{"compound": "MnNpI6", "space_group": "P-31m", "system": "237Np Mössbauer parameters", "method": "r²SCAN+rVV10", "δ(Np) relative to NpAl2 [mm/s]": 2}
{"compound": "NpIr2B2C", "space_group": "I4/mmm", "system": "237Np Mössbauer parameters", "method": "DFT-r2SCAN", "δ(Np) relative to NpAl2 [mm/s]": 13}
{"compound": "CsNp2Se6", "space_group": "C2/m", "system": "237Np Mössbauer parameters", "method": "r²SCAN+rVV10", "δ(Np) relative to NpAl2 [mm/s]": 15}
{"compound": "RbSrNpBr6", "space_group": "P-31c", "system": "237Np Mössbauer parameters", "method": "DFT-r2SCAN", "δ(Np) relative to NpAl2 [mm/s]": 29}
{"compound": "NpAl4", "space_group": "Imma", "system": "237Np Mössbauer spectrum", "method": "DFT-r2SCAN", "δ(Np) relative to NpAl2 [mm/s]": 8}
{"compound": "NpNiSi3", "space_group": "I4mm", "system": "237Np Mössbauer parameters", "method": "DFT-r2SCAN", "δ(Np) relative to NpAl2 [mm/s]": 18}
{"compound": "K2U2NpS6", "space_group": "C2/m", "system": "237Np Mössbauer parameters", "method": "r²SCAN+rVV10", "δ(Np) relative to NpAl2 [mm/s]": 19}
{"compound": "Tl2YNpCl8", "space_group": "P2/m", "system": "237Np Mössbauer parameters", "method": "DFT-r2SCAN", "δ(Np) relative to NpAl2 [mm/s]": 31}
{"compound": "Np2AsN2", "space_group": "P-3m1", "system": "237Np Mössbauer parameters", "method": "DFT-r2SCAN", "δ(Np) relative to NpAl2 [mm/s]": -13}
{"compound": "Li2BiNpTe4", "space_group": "P2/m", "system": "237Np Mössbauer spectrum", "method": "r²SCAN+rVV10", "δ(Np) relative to NpAl2 [mm/s]": 22}
{"compound": "NpAmO3", "space_group": "Pnma", "system": "237Np Mössbauer parameters", "method": "DFT-r2SCAN", "δ(Np) relative to NpAl2 [mm/s]": -2}
{"compound": "Rb2K3NpS6", "space_group": "C2/m", "system": "237Np Mössbauer parameters", "method": "r²SCAN+rVV10", "δ(Np) relative to NpAl2 [mm/s]": -48}